HISS gives Cd2ZnSeTe2 in Cmc21 a theoretical E_gap of 2.09 eV.